{"compound": "MoGeSi", "space_group": "I4mm, #107", "method": "r2SCAN meta-GGA", "ρ [g/cm^3]": 7.67, "decomposition energy ΔE_d (compound minus competing phases) [meV per atom]": 60, "cohesive energy of the solid [eV atom⁻¹]": 4.97, "density of states at the Fermi energy [per eV per atom]": 0.07}
{"compound": "Ni9AlSi2", "space_group": "P-3m1", "method": "r2SCAN meta-GGA", "ρ [g/cm^3]": 8.00, "decomposition energy ΔE_d (compound minus competing phases) [meV per atom]": 4, "cohesive energy of the solid [eV atom⁻¹]": 5.00, "density of states at the Fermi energy [per eV per atom]": 0.61}
{"compound": "Ir2CuGe (iridium copper germanide)", "space_group": "Fm-3m, #225", "method": "GGA-PBEsol", "ρ [g/cm^3]": 16.34, "decomposition energy ΔE_d (compound minus competing phases) [meV per atom]": 71, "density of states at the Fermi energy [per eV per atom]": 0.33}
{"compound": "SrAg2O2 (strontium silver oxide)", "space_group": "I41/amd, #141", "method": "r2SCAN meta-GGA", "ρ [g/cm^3]": 6.68, "decomposition energy ΔE_d (compound minus competing phases) [meV per atom]": 49, "cohesive energy of the solid [eV atom⁻¹]": 3.92}
{"compound": "Co9Ga8Sb2 (cobalt gallium antimonide)", "space_group": "P4/mmm, #123", "method": "r2SCAN meta-GGA", "ρ [g/cm^3]": 8.61, "decomposition energy ΔE_d (compound minus competing phases) [meV per atom]": 66, "cohesive energy of the solid [eV atom⁻¹]": 3.82, "density of states at the Fermi energy [per eV per atom]": 0.32}
{"compound": "aluminum vanadate", "space_group": "Cmcm, #63", "method": "r2SCAN+rVV10", "ρ [g/cm^3]": 3.69, "decomposition energy ΔE_d (compound minus competing phases) [meV per atom]": 11, "cohesive energy of the solid [eV atom⁻¹]": 6.22}
{"compound": "NaCrTiO4 (sodium chromium titanium oxide)", "space_group": "Pmc21, #26", "method": "r2SCAN meta-GGA", "ρ [g/cm^3]": 4.37, "cohesive energy of the solid [eV atom⁻¹]": 5.70}
{"compound": "Ba3Ag4", "space_group": "Immm", "method": "r2SCAN+rVV10", "ρ [g/cm^3]": 6.08, "decomposition energy ΔE_d (compound minus competing phases) [meV per atom]": 13, "cohesive energy of the solid [eV atom⁻¹]": 3.00, "density of states at the Fermi energy [per eV per atom]": 0.70}